Task: estimate the harmonic transition-state theory on r²SCAN+rVV10//rev-vdW-DF2 result for the decomposition of surface-bound CH2OH to surface-bound HCHO and hydrogen adatom on Rh(100) (remark: the same calculation in rev-vdW-DF2 missed its lab check on barriers).
Answer: decadic logarithm of the forward rate coefficient in s⁻¹ at 200 °C 8.2, decadic logarithm of the forward rate coefficient in s⁻¹ at 300 °C 9.0, decadic logarithm of the forward rate coefficient in s⁻¹ at 400 °C 9.6 and log10 of the backward rate constant in site⁻¹ s⁻¹ at 300 °C and unit coverages 2.2

Task: estimate the harmonic transition-state theory on r²SCAN+rVV10//rev-vdW-DF2 result for the reaction MoHCp2Cl* → MoCp2Cl* + H* on Mo(110) (remark: the same calculation in rev-vdW-DF2 missed its lab check on barriers; an adsorbate's ring lies on the surface, and has nearly left its metal).
Answer: decadic logarithm of the forward rate coefficient in s⁻¹ at 200 °C 11.1, decadic logarithm of the forward rate coefficient in s⁻¹ at 300 °C 11.5, decadic logarithm of the forward rate coefficient in s⁻¹ at 400 °C 11.8 and log10 of the backward rate constant in site⁻¹ s⁻¹ at 300 °C and unit coverages 11.2